Crystal & System & Method & Remark & Result \\
\hline
CHC(O)CHC(O)O* → CC(O)CHC(O)O* + H* on Rh(100) & - & harmonic transition-state theory on rev-vdW-DF2 & this method missed its lab check on barriers & log10 k$_{fwd}$ (s⁻¹) at 200 °C 7.5; log10 k$_{fwd}$ (s⁻¹) at 300 °C 8.6; log10 k$_{fwd}$ (s⁻¹) at 400 °C 9.3; 300 °C reverse rate constant per site at unit coverages, log10(k/s⁻¹) 6.2 \\
reaction MoCp(CO)2(NO)* → MoCp(CO)2* + NO* on Mo(110) precovered with 9.1 NH per nm² & 1.75 nm² cell & harmonic transition-state theory on rev-vdW-DF2 & this method missed its lab check on clean surfaces' barriers; the layer has a lower arrangement that the search missed; the layer rearranges into a higher form than its reference, and a lower one may exist; may be too fast, as any rise to the separated fragments isn't counted & log10 k$_{fwd}$ (s⁻¹) at 200 °C 3.6; log10 k$_{fwd}$ (s⁻¹) at 300 °C 5.3; log10 k$_{fwd}$ (s⁻¹) at 400 °C 6.4; decadic logarithm of the reactive sticking coefficient at 300 °C in the absence of blocking by the layer 0.0 \\
C$_{2}$H$_{6}$* → C$_{2}$H$_{5}$* + H* on Ir(100) & - & harmonic transition-state theory on rev-vdW-DF2 & this method missed its lab check on barriers & log10 k$_{fwd}$ (s⁻¹) at 200 °C 9.4; log10 k$_{fwd}$ (s⁻¹) at 300 °C 9.8; log10 k$_{fwd}$ (s⁻¹) at 400 °C 10.1; 300 °C reverse rate constant per site at unit coverages, log10(k/s⁻¹) 6.5; log10 of the reactive sticking probability at 300 °C -1.7 \\
Al(CH3)2* + RuF5* → Al(CH3)2F* + RuF4* on RuAl(110) (Al/Ru termination) & - & harmonic transition-state theory on r²SCAN+rVV10//rev-vdW-DF2 & the same calculation in rev-vdW-DF2 missed its lab check on barriers; the slab's lower magnetic state isn't used & log10 of the forward rate constant in s⁻¹ at 200 °C, per site at unit coverages 10.8; log10 of the forward rate constant in s⁻¹ at 300 °C, per site at unit coverages 11.0; log10 of the forward rate constant in s⁻¹ at 400 °C, per site at unit coverages 11.1 \\
CH$_{3}$CH(CH$_{3}$)OH* → CH$_{3}$CH(CH$_{3}$)O* + H* on Ru(0001) with 1.3 hfac ligands per nm² preadsorbed & 1.59 nm² cell, hfac: hexafluoroacetylacetonate & harmonic transition-state theory on rev-vdW-DF2 & this method missed its lab check on clean surfaces' barriers; the barrier may be too high, as the path starts above the reactants' lowest state; may be too fast, as any rise to the separated fragments isn't counted & log10 k$_{fwd}$ (s⁻¹) at 200 °C 4.5; log10 k$_{fwd}$ (s⁻¹) at 300 °C 6.1; log10 k$_{fwd}$ (s⁻¹) at 400 °C 7.2 \\